Simulation summary

ordered ZnTe₀.₈Se₀.₂ (P3m1, no. 156) by r2SCAN+rVV10 and r2SCAN → peak electromechanical coupling k² of the shear thickness mode 0.2 %, maximum clamped-film piezoelectric constant e31,f 0.09 C/m², largest piezoelectric energy harvesting (PEH) figure of merit 0.1 GPa
Li₂GeO₃ (Cmc2₁, no. 36) by DFT (r2SCAN) → peak electromechanical coupling k² of the shear thickness mode 11.5 %, maximum clamped-film piezoelectric constant e31,f 0.74 C/m², largest piezoelectric energy harvesting (PEH) figure of merit 7.4 GPa
alpha-ZnP₂ (P4₃2₁2, no. 96) by DFT (r2SCAN) → peak electromechanical coupling k² of the shear thickness mode 0.0 %, maximum clamped-film piezoelectric constant e31,f 0.01 C/m², largest piezoelectric energy harvesting (PEH) figure of merit 0 GPa
Cu₂ZnGeSe₂S₂ (Pmn2₁, no. 31) by DFT (r2SCAN) → peak electromechanical coupling k² of the shear thickness mode 0.1 %, maximum clamped-film piezoelectric constant e31,f 0.11 C/m², largest piezoelectric energy harvesting (PEH) figure of merit 0.13 GPa